First-principles data

## single Mo atom adsorbed on Hf(0001)
transition-state theory on RPBE with PBEsol's prefactor results
remark: the same calculation in r2SCAN+rVV10 missed its lab check on barriers; functionals disagree on its spin; the slab's magnetism may be an artefact
site-to-site jump frequency per path along the easiest direction at 25 °C: 2.7e+10 s⁻¹
site-to-site jump frequency per path along the easiest direction at 100 °C: 6.4e+10 s⁻¹

## cyclo[C(CH₂CH₃)(SiI)CHCHCHCH](ad) → C2H5C5H4(ad) + SiI(ad) reaction on the Ni termination of δ-Ni₂Si(100) (unit cell with b < a < c)
rev-vdW-DF2 results
remark: this method missed its lab check; only an estimate, as no saddle converged
activation barrier relative to the adsorbed reactant: 0.64 eV

## methylated amorphous SiO2 (a model of SiOCH), with 2.8 Si-CH3 and 1.4 OH per nm², reaction [C8H17O3P]H* + Ru(EtCp)2 → [C8H17O3P]Ru(EtCp)* + EtCpH (Ru(EtCp)2 = bis(ethylcyclopentadienyl)ruthenium) at a full inhibitor layer of octylphosphonic acid (bound by OctPO3H2 + OH* → PC8H18O3* + H2O; 0.7 per nm²), 1.45 nm² cell, gas at 10 Pa
transition-state theory on r2SCAN+rVV10 results
remark: not checked against measurements; an unconfirmed saddle; one patch of a glass that a learned potential made; the product can fall back, so it assumes a further step that takes 1 s; the separated products may be too high; the slab may have a lower form; with estimated vibrations
log10(r_net / s⁻¹) per site at 150 °C, competing reactions neglected: -17.9
log10(r_net / s⁻¹) per site at 250 °C, competing reactions neglected: -14.3
log10(r_net / s⁻¹) per site at 350 °C, competing reactions neglected: -11.4

## an O vacancy holding two H in amorphous In-Zn oxide (In:Zn = 1:5), mean over sites
HSE06 results
remark: a learned potential made the glass; not checked against measurements; in r2SCAN it would probably ionise first at some sites
smallest activation energy for an elementary H jump between metal cations, charge state 0: 0.93 eV